First-principles data

When Ni_5/ML-WSe₂ (ML = monolayer) (putative global minimum, unreacted with the surface) is calculated with rev-vdW-DF2 (remark: the same calculation in r2SCAN+rVV10 missed its lab check; rests on an intact structure that is metastable against reacting with the surface; the program warned about an electronic state), the binding energy per atom relative to free atoms (positive = bound) is 3.01 eV.

We ran r2SCAN+rVV10 on one Xe atom in amorphous Si₂₈B₆P₄O₇₅ (BPSG, 3 B : 2 P : 14 Si) (solute at rest in its lowest-energy site in one amorphous cell, centred 3.08 Å from the nearest atom of the solute-free host, minimum solute–host separation r(Xe–O) = 3.29 Å) (remark: the glass is a bond-switching model) and found that its Xe Bader charge is 0.05 e, its maximum host-atom displacement is 0.21 Å and its strain energy stored in the glass is 0.05 eV.

When the recoil ejection of SiHCl from the surface of HCl-modified Si(100) (5.1 HCl nm⁻² added to the bare p(2×2) buckled-dimer surface) (whole SiHCl group kicked along the outward surface normal, 2 Si–Si bonds to the surface, group's Si atom 1.93 Å below the topmost atom, 1.18 nm² cell, 0 K) is calculated with PBEsol on r2SCAN geometries (remark: the same calculation in r2SCAN missed its lab check on differences between elements' cohesive energies), the unrelaxed removal energy of neutral SiHCl (all atoms fixed) is 4.30 eV.

We ran rev-vdW-DF2 on CH₃CHCH(a) → CH₃CHC(a) + H(a) on the Al-terminated (110) face of Al₃Ti (remark: not checked against measurements) and found that its energy of reaction with all species adsorbed separately is 0.06 eV.

We ran HISS on an O vacancy with extra H and F, near the a-HfO₂/a-In₂O₃ interface (at a depth of 0.0 Å in amorphous HfO₂ from interface 1) (remark: one site in one model; a lower structure may be missing; not checked against measurements) and found that its binding energy (positive if bound) relative to a free H atom and a free F atom (charge +2 before and after) is 8.92 eV, its binding energy (positive if bound) relative to a free H atom and a free F atom (Fermi level at the VBM of amorphous In2O3) is 8.92 eV, its binding energy (positive if bound) relative to a free H atom and a free F atom (Fermi level at mid-gap of amorphous In2O3) is 8.92 eV and its binding energy (positive if bound) relative to a free H atom and a free F atom (Fermi level at the CBM of amorphous In2O3) is 8.92 eV.

When manganese atom replacing tungsten in a free-standing 2H-WS₂ monolayer is calculated with dielectric-dependent range-separated hybrid r2SCAN (remark: such values missed their lab check), the charge-state transition level (1+/0) referenced to the VBM is 0.97 eV, the charge-state transition level (1+/0) under the CBM is 1.96 eV, the charge-state transition energy E(+1/0) on the absolute vacuum scale is -5.46 eV, the charge-state transition level (0/1−) referenced to the VBM is 1.91 eV, the charge-state transition level (0/1−) under the CBM is 1.02 eV and the charge-state transition energy E(0/-1) on the absolute vacuum scale is -4.52 eV.

When a Ta atom (bonded to 2 O at 2.07 to 2.11 Å, 4 N at 2.12 to 2.52 Å and 1 Ta at 2.78 Å; bonded to the added O; in the electrode's outer plane) at O on N's site (in the electrode's outer plane) in a stack of monoclinic HfO₂(001) sandwiched between TaN(001) electrodes is calculated with r2SCAN ΔSCF (remark: atoms' shifts narrowly missed their lab check; one small model of the interface; the stack has a lower, rebuilt form), the Ta 4f binding energy shift with respect to the same atom without the defect is 0.11 eV.

When Ruddlesden-Popper Sr2TiO4 (I4/mmm) is calculated with r2SCAN+rVV10 with PBEsol's Born charges and ε∞ (remark: this method missed its lab check), the ε(0) (at 0 K) is 53.2.

When an O vacancy with two H inside, in amorphous InGaZnO (cation ratio In:Ga:Zn = 2:1:1) is calculated with HSE06 (relaxed in HSE06) (remark: a learned potential made the glass; not checked against measurements), the σ(ΔE) over sites per H for vacancy filling from H₂(g), q_empty = 0, q_filled = 0, E_F = E_CBM is 0.18 eV and the σ(ΔE) over sites per H for vacancy filling from H₂(g), q_empty = +2, q_filled = 0, E_F = E_CBM is 0.27 eV.

We ran ωB97M-V/SMD//B3LYP-D4 on water-induced Si–F bond scission in the Si(SiH₃)₃–F cluster model of post-halogen-etch Si in aqueous media (associative reaction in pure water with 3 more waters included explicitly) (remark: this method missed its lab check) and found that its gas-phase electronic term ΔE‡_gas of the Gibbs energy of activation at 25 °C is 83.8 kJ mol⁻¹, its solvation part of ΔG_act (continuum model, T = 25 °C) is -55.3 kJ mol⁻¹, its ZPE part of the Gibbs barrier (25 °C) is 1.3 kJ mol⁻¹, its thermal enthalpy contribution to ΔG‡ at 25 °C is -3.5 kJ mol⁻¹ and its −TΔS contribution to ΔG‡ at 25 °C is 51.7 kJ mol⁻¹.

We ran r2SCAN-D4//ωB97X-D3(BJ) on the gas-phase ion-pair formation e⁻ + GaCl3(thf) → GaCl2(thf)⁺ + Cl⁻ + e⁻ (thf: tetrahydrofuran) (remark: not checked against measurements) and found that its thermochemical threshold at 0 K is 7.26 eV.

We ran r2SCAN meta-GGA on tetragonal (P42/nmc) Hf0.5Zr0.5O2 (clamped to the polar phase's (111) plane at 0% biaxial strain, in its own lowest orientation, one quasi-random Hf16Zr16O64 cell) (remark: the same calculation in r2SCAN+rVV10 missed its lab check) and found that its energy relative to the polar orthorhombic Pca2_1 film is 56.8 meV per formula unit.